Crystal; Space group; Case; Method; Remark; E(q = -1, R_eq of q = -2) − E(q = -1, R_eq of q = -1) [eV]; Huang–Rhys factor on the q = -1 potential energy surface, starting from the q = -2 structure; 1D effective phonon energy ħΩ, charge -1, -1/-2 CCD [meV]; E(q = -2, R_eq of q = -1) − E(q = -2, R_eq of q = -2) [eV]; Huang–Rhys factor on the q = -2 potential energy surface, starting from the q = -1 structure; 1D effective phonon energy ħΩ, charge -2, -1/-2 CCD [meV]
4H-silicon carbide; P63mc, #186; Be dopant on a Si site, on the hexagonal site of Si, net spin 1 μB at charge -1 and 0 μB at charge -2; DD-r2SCAN; such values missed their lab check; 0.55; 9.2; 54; 0.79; 10; 74
monoclinic HfO2; P21/c; Nb on Hf's site next to a vacancy of O, on the O site with 4 Hf neighbours at a mean 2.20 Å, net spin 2 μB at charge -1 and 1 μB at charge -2; HISS; such values missed their lab check; 0.91; 25; 29; 0.79; 21; 29